Calculations on ZrTaS$_4$ (P2/m, no. 10) with r²SCAN+D4 yield a calculated band gap E$_g$ of 0.00 eV. Calculations on LuSiBO$_5$ (P2$_1$/c, no. 14) with DFT-HSE06 yield a calculated band gap E$_g$ of 6.88 eV. Calculations on Zn$_2$Ti$_3$O$_8$ (P1, no. 1) with DFT-HSE06 yield a calculated band gap E$_g$ of 4.36 eV. With r²SCAN+rVV10, we obtain for BiMg$_3$Al$_5$Te$_9$ (P1, no. 1) a calculated band gap E$_g$ of 1.74 eV.